Computed values

[RPBE] TiZrSi2 (Pmc2_1): electronic DOS in a window of about ±0.2 eV centered on the Fermi energy = 0.304 states/eV per atom
[r²SCAN] CaSi2 (calcium disilicide), (11-20) thin film, about 8 Å thick: electronic DOS in a window of about ±0.2 eV centered on the Fermi energy = 0.301 states/eV per atom
[PBEsol] RhPd, (110) film, about 8 Å thick ({100} on the underlying cubic axes): electronic DOS in a window of about ±0.2 eV centered on the Fermi energy = 1.769 states/eV per atom
[PW91] TiMg (Pm-3m): electronic DOS in a window of about ±0.2 eV centered on the Fermi energy = 0.840 states/eV per atom, average electron speed at the Fermi level = 2.036 10⁵ m/s
[PBEsol] RuMnP2 (P2_1/m), (001) face, 12.0 Å film (remark: doubtful): electronic DOS in a window of about ±0.2 eV centered on the Fermi energy = 0.862 states/eV per atom
[WC] Te (tellurium), (10-11) thin film, about 15 Å thick, with Se for the outermost Te: electronic DOS in a window of about ±0.2 eV centered on the Fermi energy = 0.467 states/eV per atom
[PBEsol] CuZrSi2 (P4/nmm), (100) face, 3.7 Å film: electronic DOS in a window of about ±0.2 eV centered on the Fermi energy = 0.658 states/eV per atom
[PBE] MnFeNi (I4mm), (110) surface, 6.9 Å film (remark: not the ground state): electronic DOS in a window of about ±0.2 eV centered on the Fermi energy = 1.158 states/eV per atom, DOS spin polarization near EF = -26.36 %, largest on-site spin moment = 3.600 Bohr magnetons